[harmonic transition-state theory on rev-vdW-DF2] CH₃CH₂I* dissociation to C₂H₅* + I* on CH₂CHCH₂/Mo(110) with 2.7 CH₂CHCH₂ species/nm², surface cell area 1.12 nm² (remark: this method missed its lab check on clean surfaces' barriers; any barrier to entering the layer is left out): log10 of the probability of reaction per impinging gas molecule at 300 °C, provided the layer does not block it = 0.0
[transition-state theory on rev-vdW-DF2//r2SCAN+rVV10] otherwise clean AlSb(110) surface, reaction H2(g) + CH3* → H* + CH4(g) (exchange with a surface group; the molecule's H atom bonds to the surface group's C atom, and the rest of the molecule stays on the surface) at a surface Al atom, neighbouring Sb site occupied by H, cell area 1.61 nm² (remark: not checked against measurements): log₁₀ of the rate of crossing the barrier from the gas, per free site, in s⁻¹, at p = 1 Torr and T = 400 °C = -5.8, log₁₀ of the rate of crossing the barrier from the gas, per free site, in s⁻¹, at p = 1 Torr and T = 550 °C = -4.2, log₁₀ of the rate of crossing the barrier from the gas, per free site, in s⁻¹, at p = 1 Torr and T = 700 °C = -3.0